Crystal, Symmetry, Case, Theory, Remark, Result
B₄C, Cm, Coᵢ defect, r2SCAN with HSE06 band edges, a lower state may be missing; less sure for a partly filled d or f shell; the host's gap may be too narrow, transition level ε(+2/+1) measured from the VBM 0.52 eV; transition level ε(+2/+1) measured down from the CBM 3.28 eV; transition level ε(+1/0) measured from the VBM 1.58 eV; transition level ε(+1/0) measured down from the CBM 2.22 eV; transition level ε(0/-1) measured from the VBM 2.45 eV; transition level ε(0/-1) measured down from the CBM 1.34 eV
2H-MoSe₂, -, Br_{Se} defect, DFT-HSE06, this method missed its lab check, transition level ε(+1/0) measured from the VBM 0.93 eV; transition level ε(+1/0) measured down from the CBM 0.48 eV
N_O in amorphous In-Ga oxide (In:Ga = 1:5), -, "Ga–O bond distances of 1.84, 1.90 and 1.98 Å at this oxygen site before the defect is introduced", DFT-HSE06, "a learned potential made the glass; not checked against measurements, and a related check on crystals missed; one site in one model; includes a lasting rearrangement of the glass", transition level ε(+1/-1) measured from the VBM 2.17 eV
3C-SiC, F4̄3m, "Mn_{Si} defect, most stable configuration of each charge state", DFT-HSE06, not checked against measurements, "transition level ε(+1/0) measured from the VBM 1.16 eV; d(ET − EV)/dp, +1/0 level 11 meV/GPa; pressure derivative of the (+1/0) level depth below the conduction-band minimum -14 meV/GPa"